Calculated properties

| formula | symmetry | system | theory | remark | result |
|---|---|---|---|---|---|
| Σ77 (8-23)[11-2] symmetric tilt grain boundary in CsCl-type RuAl | - | - | DFT (PBEsol) | not checked against measurements | GBE (grain boundary energy) 1.790 J/m2 |
| interstitial H atom in a stack of amorphous Al2O3 between two W(110) electrodes, with 6.2 excess O atoms per nm² | - | 1.2 Å from the outermost atomic plane of the electrode at interface 1, 8.8×10¹³ cm⁻² | HSE06 hybrid DFT | one site in one model; unstable Bader basins | electron transfer to the electrode from the defect (QTAIM/Bader), number of electrons -0.42; Q_Bader(H) -0.45 e |
| the reaction MoF6* + SiH3* → MoF5* + SiH3F* on Mo(110) | - | - | optB88-vdW//rev-vdW-DF2 | this method puts whole depositions too far uphill; an adsorbed state has a lower form, perhaps behind a barrier | reaction energy at infinite separation of the adsorbed species -1.94 eV |
| M-phase (P21/c) HfO2 (-101) film with 5 layers of metal ions and vacuum on both sides | - | no adsorbates | r²SCAN+rVV10 | not checked against measurements | CN_eff (cation layer 1 from the surface, two-face average) 5.0; CN_eff (cation layer 2 from the surface, two-face average) 6.8; CN_eff (cation layer 3 from the surface, two-face average) 6.6 |
| the reaction SiF2N(CH3)2* → SiFN(CH3)2* + F* on Si-terminated TaSi2(10-12) | - | - | RPBE//rev-vdW-DF2 | - | forward activation barrier from the adsorbed reactant 1.15 eV |
| adsorbed layer of N atoms on Al-terminated theta-CuAl2(001) | - | simulation cell of 1.46 nm² in the surface plane | rev-vdW-DF2 | the surface itself rearranges; lies above a mixture of thinner and denser layers in rev-vdW-DF2 | eΦ at an adsorbate coverage of 2.7 per nm² 4.53 eV; mean Bader partial charge summed over each adsorbate, at 2.7 adsorbates per square nanometer -2.31 e; eΦ at an adsorbate coverage of 5.5 per nm² 4.95 eV; mean Bader partial charge summed over each adsorbate, at 5.5 adsorbates per square nanometer -2.32 e; eΦ at an adsorbate coverage of 8.2 per nm² 4.26 eV; mean Bader partial charge summed over each adsorbate, at 8.2 adsorbates per square nanometer -2.28 e |
| ZrMoP | P-62m | r2SCAN lattice parameters and atomic positions | LAK | - | ρ₀λ product along a (constant mean free path approximation) 37.6 ×10⁻¹⁶ Ω m²; ρ₀λ product along c (constant mean free path approximation) 17.6 ×10⁻¹⁶ Ω m²; resistivity scaling figure of merit ρλ (constant-λ approximation, from orientation-averaged σ) 27.3 ×10⁻¹⁶ Ω m² |
| isolated system of one neutral aluminum atom and one neutral rhenium atom | - | lowest-lying state found, measured from the free-atom dissociation limit | scalar-relativistic LDA | not checked against measurements; lacks spin-orbit coupling, which matters here | interaction potential at an internuclear distance of 0.9 Å 174.4 eV; interaction potential at an internuclear distance of 1 Å 110.2 eV; interaction potential at an internuclear distance of 1.1 Å 69.80 eV; interaction potential at an internuclear distance of 1.2 Å 44.71 eV; interaction potential at an internuclear distance of 1.3 Å 28.70 eV; interaction potential at an internuclear distance of 1.4 Å 18.39 eV |
| gaseous FeI(CO)4⁺ | - | singlet, cation of: tetracarbonyliodoiron | ωB97X-D3(BJ) | - | Hirshfeld charge on Fe 0.11 e; Hirshfeld charge on I 0.10 e; lowest carbonyl ligand Hirshfeld charge q(CO) 0.19 e; highest Hirshfeld charge on any carbonyl ligand 0.21 e |
| aqueous cleavage of the Si-O bond of Si(C3H7)(OH)2-OSiH3 (a cluster model of a low-k film or a silane's monolayer) by F⁻ | - | associative attack at 1 molar etchant, with 3 more water molecules included explicitly | ωB97M-V/SMD//B3LYP-D4 | this method missed its lab check | ΔG(separated reactants → reactant complex) at 25 °C 23.3 kJ/mol; activation free energy from the separated reactants to the first transition state (Si–F bond formation) at 25 °C 59.4 kJ/mol; ΔG(INT) vs. separated reactants (adduct, 25 °C) 44.3 kJ/mol; relative free energy of TS2 at 25 °C (Si-O cleavage, separated reactants taken as zero) 65.8 kJ/mol; free energy of the product complex with respect to the isolated reactants at 25 °C 36.9 kJ/mol |
| gaseous Y(iPr-fmd) | - | name: (N,N'-diisopropylformamidinato)yttrium | ωB97M-V//ωB97X-D3(BJ) | not checked against measurements | first vertical ionization energy 5.10 eV; adiabatic IP 5.00 eV |
| surface reaction N2* → 2 N* over the Si-terminated (111) plane of CoSi2 | - | - | rev-vdW-DF2 | not checked against measurements; the surface itself rearranges | reaction energy at infinite separation of the adsorbed species 0.89 eV |
| gaseous Os(OH) | - | name: hydroxoosmium | binary-encounter-Bethe (BEB) theory on Hartree-Fock orbitals with an ωB97M-V threshold | not checked against measurements; its ionization threshold is unsure; Hartree-Fock's electronic state may differ from DFT's | total electron-impact ionization cross section at the peak 7.50 Å²; electron kinetic energy at the ionisation cross-section peak (E_peak) 74 eV |
| the reaction CH3NCH* → CH3NC* + H* on Ru(0001) | - | - | rev-vdW-DF2 | this method missed its lab check | forward activation barrier from the adsorbed reactant 0.75 eV |
| Nb | Im-3m | Co migration by the interstitial mechanism | r2SCAN meta-GGA | - | Bader charge on Co in the most stable configuration -1.23 e; magnetic moment of Co in the lowest-energy state 0.0 μ_B; defect-induced volume change upon relaxation, lowest-energy state 16.7 Å³; shortest Co-Nb distance in the lowest-energy state 2.19 Å |
| amorphous oxide of In and Ga in the atomic ratio 3:1 | - | O atom (bonded to 4 In at 2.14 to 2.28 Å), pristine, quenched model 3 | r²SCAN with semicore states | such values missed their lab check; a learned potential made the glass; the sign means little, as η is near 1 | C_Q (e²qQ/h) of ¹⁷O 1.50 MHz |
| gas-phase dissociative electron attachment e⁻ + IrCp → Ir⁻ + Cp | - | - | B2GP-PLYP-D3(BJ)//ωB97X-D3(BJ) | not checked against measurements | thermochemical reaction threshold ΔE(0 K) 1.58 eV |
| CaPd5 | P6/mmm | (10-10) top surface, current in that plane and perpendicular to [0001], single crystal with fully diffuse surfaces | r²SCAN + a Boltzmann size-effect model | not checked against measurements; its bulk resistivity comes from a calculation that missed its lab check | 295 K resistivity of a square nanowire, 5 nm × 5 nm cross-section 43.0 μΩ·cm; 295 K resistivity of a square nanowire, 10 nm × 10 nm cross-section 32.4 μΩ·cm; 295 K resistivity of a square nanowire, 20 nm × 20 nm cross-section 26.9 μΩ·cm |
| clean (110) surface of NiAl | - | reaction [C6H6N]* + Hf(NMe2)4 → NMe2* + [C6H6N]Hf(NMe2)3 (Hf(NMe2)4 = tetrakis(dimethylamido)hafnium) at a full inhibitor layer of aniline (bound by aniline → C6H6N* + ½ H2; 4.3 per nm²), less one molecule per cell,, lateral cell area: 0.92 nm² | optB88-vdW//r²SCAN+rVV10 | not checked against measurements; from a constrained structure, not a true saddle | ΔE‡ relative to the separated reactants 0.72 eV |
| wurtzite GaN | P6_3mc | In_Ga center, lowest-energy structure taken separately for each charge | DD-r²SCAN | not checked against measurements | lowest principal elastic dipole moment at charge 0 (positive sign: defect expands the lattice) 9.2 eV; intermediate eigenvalue of the elastic dipole tensor in charge state 0 (positive for lattice expansion) 9.6 eV; maximum eigenvalue of the elastic dipole tensor Pij for q = 0 (positive = expansive) 9.6 eV |
| gas-phase conversion of WCl5 to WCl4I via protonolysis by HI with release of HCl | - | - | transition-state theory with Eckart tunneling on ωB97M-V//ωB97X-D3(BJ) | this method missed its lab check on rates; strong spin-orbit coupling is left out | log10 P_rxn (per collision, T = 100 °C, high-pressure limit) -7.2; log10 P_rxn (per collision, T = 200 °C, high-pressure limit) -6.5; log10 P_rxn (per collision, T = 300 °C, high-pressure limit) -6.0; log10 P_rxn (per collision, T = 400 °C, high-pressure limit) -5.6 |
| gas-phase reaction WBr3⁻ → WBr2 + Br⁻ | - | - | ωB97M-V//ωB97X-D3(BJ) | not checked against measurements | ΔE_diss(0 K) 2.60 eV |
| gas-phase dissociative electron attachment e⁻ + ZnMe(OH) → ZnMe⁻ + OH | - | - | CCSD(T)//ωB97X-D3(BJ) | not checked against measurements | thermochemical reaction threshold ΔE(0 K) 3.65 eV |
| Mo3Si | Pm-3n | Si_i center | r2SCAN meta-GGA | this method missed its lab check on diffusion in compounds; its lowest form is Si on Mo's site plus Mo interstitial; a lower path may exist; the path's top is no true saddle, so the barrier is a little low | migration barrier 0.54 eV; Q (formation plus migration), stoichiometric crystal at 300 °C 7.01 eV; transition-state energy referenced to the unreconstructed defect 0.07 eV |
| *HCO → *CO + *H on C54-TiSi2(111) (Si-terminated) | - | - | optB88-vdW//rev-vdW-DF2 | the same calculation in rev-vdW-DF2 missed its lab check; no saddle was found on the path | ΔE_max of the proposed path vs. adsorbed reactant 0.77 eV |
| hydroxylated monoclinic ZrO2(-111), with 4.5 bridging OH per nm² | - | reaction [C5H13O2Si]* + Ru(tmm)(CO)3 → [C5H13O2Si]Ru(tmm)(CO)2* + CO (Ru(tmm)(CO)3 = tricarbonyl(trimethylenemethane)ruthenium) at a full inhibitor layer of trimethoxy(propyl)silane (bound by Si(nPr)(OMe)3 + H* → SiC5H13O2* + CH4O; 2.3 per nm²), less one molecule per cell,, 1.33 nm² cell, gas at 10 Pa | transition-state theory on optB88-vdW//r²SCAN+rVV10 | not checked against measurements; from a constrained structure, not a true saddle; with estimated vibrations | log10 k_fwd (k_fwd in s⁻¹, adsorbed reactant) at 250 °C -22.1 |
| the gas-phase dissociation YCl2(OEt)⁺ → YCl(OEt) + Cl⁺ | - | - | ωB97M-V//ωB97X-D3(BJ) | not checked against measurements | ΔE_diss(0 K) 8.83 eV |
| gas-phase reaction BBr3 + NH3 → BBr2(NH2) + HBr | - | - | PBE0-D3(BJ) | not checked against measurements | reaction enthalpy at 298 K -64.1 kJ/mol; ΔS_rxn at 298 K and 1 bar -1 J/(mol K) |
| In-Ga-Zn oxide (amorphous, 1:3:2 metal atomic ratio) | - | O atom (bonded to 3 Ga; 3.29 Å from the defect) at interstitial H (charge -1; as a hydroxyl; nearest metals Ga at 2.5 Å, Zn at 2.5 Å, Ga at 2.6 Å, In at 3.0 Å and Zn at 3.4 Å) | r2SCAN meta-GGA | not checked against measurements; a learned potential made the glass; metals trap two of the electrons, and in HSE06 such forms are almost never as stable as charge +1; without the cell's charged background, about 0.2 eV higher per unit of positive charge; with the core hole its sign may differ | O 1s binding energy shift in the initial-state approximation, relative to the O mean in the pristine film 0.58 eV; O 1s binding energy shift in the initial-state approximation, relative to the same atom without the defect 0.00 eV |
| wurtzite AlN co-doped with Zn (16.7% of cation sites) and Si (16.7% of cation sites) | - | (0001) epitaxial film, +3% biaxial strain, alloy modeled by one Al32Zn8Si8N48 SQS | DFT (PBEsol) | the same calculation in r2SCAN+rVV10 missed its lab check | high-frequency dielectric constant perpendicular to the c axis 4.97; ε∞ (E ∥ c) 5.12 |
| bare rutile TiO2(110) | - | etch step *Ti + *OH + HCl(g) → *Ti-Cl + H2O(g) (HCl turning OH into H2O; once the site has reacted with 1 HCl), 1.15 nm² cell | r²SCAN+rVV10 | not checked against measurements; sensitive to the slab's thickness | overall reaction energy, separated reactants to separated products 0.81 eV; best-site net reaction energy including product desorption, relative to the separated reactants 0.24 eV; energy of the adsorbed products relative to the separated reactants, before desorption -1.13 eV |
| Sb_4 cluster on α-cristobalite SiO2(101) functionalized with F at 4.9 per nm² | - | most stable structure located, not reacted with the substrate | DFT (PBEsol) | the same calculation in r2SCAN+rVV10 missed its lab check | binding energy per atom relative to isolated adatoms (positive = bound) 2.61 eV; detachment energy of one atom to an isolated adatom 4.34 eV; E_bind per atom, free-atom reference (positive = stable) 2.64 eV; ΔE of fission into supported clusters of size 2 and 2 3.45 eV |